Calculations on the reaction Si-H* + BCl3 → Si-BCl2* + HCl (ligand exchange on a hydrogen-ended surface) on Si(100)-(2×1) with H-Si-Si-H surface dimers (1.18 nm² cell) with transition-state theory on ωB97M-V//r2SCAN+rVV10 with a CCSD(T) cluster correction (remark: not checked against measurements) yield a log10 of the rate constant of crossing the barrier in s⁻¹ (from the adsorbed state, 300 °C) of -2.4 and a log10 of the rate constant of crossing the barrier in s⁻¹ (from the adsorbed state, 400 °C) of -0.2.
Calculations on the etch step (*O)3Si(OH) + HF(g) + HF(g) → (*O)3SiF + HF(g) + H2O(g) (HF replacing OH, with a second HF as the proton's relay) on amorphous SiO2 with 1.4 free OH per nm² (at the Si that starts bonded to O at 1.62, O at 1.64, O at 1.64 and O at 1.66 Å, whose 1.62 Å bond breaks, 1.45 nm² cell) with transition-state theory on RPBE//r2SCAN+rVV10 (remark: r2SCAN+rVV10 missed its lab check on barriers; one patch of a glass that a learned potential made; one site of one small amorphous model; other bonds change too; the surface is metastable, as it has a lower form) yield a log10 of the rate constant of crossing the barrier in s⁻¹ (from the adsorbed state, 25 °C) of -2.3 and a log10 of the rate constant of crossing the barrier in s⁻¹ (from the adsorbed state, 250 °C) of 3.5.
With transition-state theory on ωB97M-V//r2SCAN+rVV10 with a CCSD(T) cluster correction, we obtain for the reaction Ge-H* + ZnEt2 → Ge-ZnEt* + C2H6 (ligand exchange on a hydrogen-ended surface) on Ge(100)-(2×1) with H-Ge-Ge-H surface dimers (1.28 nm² cell) (remark: not checked against measurements) a log10 of the rate constant of crossing the barrier in s⁻¹ (from the adsorbed state, 100 °C) of -5.5, a log10 of the rate constant of crossing the barrier in s⁻¹ (from the adsorbed state, 200 °C) of -1.6, a log10 of the rate constant of crossing the barrier in s⁻¹ (from the adsorbed state, 300 °C) of 0.9 and a log10 of the rate constant of crossing the barrier in s⁻¹ (from the adsorbed state, 400 °C) of 2.7.
Calculations on the reaction I* + H* → HI(g) (recombinative desorption) at two bonded surface atoms (Ge-I and Ge-H) on otherwise H-covered Si(110) (1.25 nm² cell) with transition-state theory on r2SCAN+rVV10 (remark: this method missed its lab check on barriers; the products lie above the transition state) yield a log10 of the rate constant of crossing the barrier in s⁻¹ (400 °C) of -1.5, a log10 of the rate constant of crossing the barrier in s⁻¹ (600 °C) of 1.9, a log10 of the rate constant of crossing the barrier in s⁻¹ (800 °C) of 4.1 and a log10 of the rate constant of crossing the barrier in s⁻¹ (1000 °C) of 5.6.
Calculations on the etch step (*N)2(*NH)Sn(NH2) + HF(g) + H2O(g) → (*N)2(*NH)SnF + H2O(g) + NH3(g) (HF replacing NH2, with H2O as the proton's relay; Sn in place of the reacting Si atom) on β-Si3N4(0001) surface with 6.0 NH2 groups and 6.0 NH groups per nm² (1.50 nm² cell) with transition-state theory on RPBE//r2SCAN+rVV10 (remark: r2SCAN+rVV10 missed its lab check on barriers; the products lie above the transition state) yield a log10 of the rate constant of crossing the barrier in s⁻¹ (from an intermediate, 25 °C) of 6.5, a log10 of the rate constant of crossing the barrier in s⁻¹ (from an intermediate, 250 °C) of 9.1 and a log10 of the rate constant of crossing the barrier in s⁻¹ (from an intermediate, 600 °C) of 10.5.
With transition-state theory on HSE06-D3(BJ)//r2SCAN+rVV10, we obtain for the reaction O-H* + HfCl4 → O-HfCl3* + HCl (first ligand exchange) on hydroxylated monoclinic ZrO2(-111), with 2.3 terminal OH, 2.3 bridging OH and 2.3 H2O per nm² (1.33 nm² cell) (remark: r2SCAN+rVV10 missed its lab check on barriers; a higher saddle may lie on the way; a lower path may exist; other bonds change too) a log10 of the rate constant of crossing the barrier in s⁻¹ (from the adsorbed state, 100 °C) of -7.0, a log10 of the rate constant of crossing the barrier in s⁻¹ (from the adsorbed state, 200 °C) of -2.8, a log10 of the rate constant of crossing the barrier in s⁻¹ (from the adsorbed state, 300 °C) of 0.0 and a log10 of the rate constant of crossing the barrier in s⁻¹ (from the adsorbed state, 400 °C) of 1.9.
Calculations on the reaction Br* + H* → HBr(g) (recombinative desorption) at an atom of a step's edge and a top atom bonded to it (C-Br and Si-H) on otherwise H-covered 4H-SiC(0001) with bilayer steps (2.62 nm² cell) with transition-state theory on RPBE//r2SCAN+rVV10 (remark: r2SCAN+rVV10 missed its lab check on barriers; a spin crossing wasn't calculated; a structure isn't fully relaxed; its electronic state is in doubt) yield a log10 of the rate constant of crossing the barrier in s⁻¹ (1100 °C) of 7.3, a log10 of the rate constant of crossing the barrier in s⁻¹ (1350 °C) of 8.3 and a log10 of the rate constant of crossing the barrier in s⁻¹ (1600 °C) of 9.1.
With transition-state theory on rev-vdW-DF2//r2SCAN+rVV10, we obtain for the reaction O-H* + Zr(NEtMe)4 → O-Zr(NEtMe)3* + HNEtMe (first ligand exchange) on hydroxyl-covered α-Al2O3(0001) surface bearing 15.3 bridging OH groups nm⁻² (1.37 nm² cell) (remark: r2SCAN+rVV10 missed its lab check on barriers) a log10 of the rate constant of crossing the barrier in s⁻¹ (from the adsorbed state, 100 °C) of 8.0, a log10 of the rate constant of crossing the barrier in s⁻¹ (from the adsorbed state, 200 °C) of 8.9, a log10 of the rate constant of crossing the barrier in s⁻¹ (from the adsorbed state, 300 °C) of 9.6 and a log10 of the rate constant of crossing the barrier in s⁻¹ (from the adsorbed state, 400 °C) of 10.0.
Calculations on the reaction O-H* + (O)2Hf(NMe2)2* → (O)3Hf(NMe2)* + HNMe2 (later ligand exchange; following O-H* + Hf(NMe2)4 → O-Hf(NMe2)3* + HNMe2 and then O-H* + O-Hf(NMe2)3* → (O)2Hf(NMe2)2* + HNMe2; the grafted Hf is bonded to four O of the surface) on hydroxylated monoclinic HfO2(-111) with 2.3 terminal and 2.3 bridging OH/nm² (1.31 nm² cell) with transition-state theory on HSE06-D3(BJ)//r2SCAN+rVV10 (remark: r2SCAN+rVV10 missed its lab check on barriers; may be largely strain; the products lie above the transition state) yield a log10 of the rate constant of crossing the barrier in s⁻¹ (from the start of the path, 100 °C) of 3.6, a log10 of the rate constant of crossing the barrier in s⁻¹ (from the start of the path, 200 °C) of 5.5, a log10 of the rate constant of crossing the barrier in s⁻¹ (from the start of the path, 300 °C) of 6.7 and a log10 of the rate constant of crossing the barrier in s⁻¹ (from the start of the path, 400 °C) of 7.5.
Calculations on the reaction H2O(g) → OH* + H* (dissociative adsorption; OH goes to the Al adatom and H to the N rest atom) at an adatom and the nearest rest atom (bare Al and bare N) on clean AlN(000-1)-2×2 with Al adatoms (1.00 nm² cell) with transition-state theory on ωB97M-V//r2SCAN+rVV10 (remark: r2SCAN+rVV10 missed its lab check on barriers) yield a log10 of the rate constant of crossing the barrier in s⁻¹ (from the adsorbed state, 1100 °C) of 11.3, a log10 of the rate constant of crossing the barrier in s⁻¹ (from the adsorbed state, 1350 °C) of 11.4 and a log10 of the rate constant of crossing the barrier in s⁻¹ (from the adsorbed state, 1600 °C) of 11.4.
With transition-state theory on RPBE//r2SCAN+rVV10, we obtain for the etch step *WO2 + *Cl → WO2Cl(g) (the W is an adatom, and takes Cl from the terrace) on W(110) with 3.5 Cl per nm² on its terrace (1.13 nm² cell) (remark: not checked against measurements; a higher saddle may lie on the way; the products lie above the transition state) a log10 of the rate constant of crossing the barrier in s⁻¹ (25 °C) of -3.4, a log10 of the rate constant of crossing the barrier in s⁻¹ (250 °C) of 3.6 and a log10 of the rate constant of crossing the barrier in s⁻¹ (600 °C) of 7.4.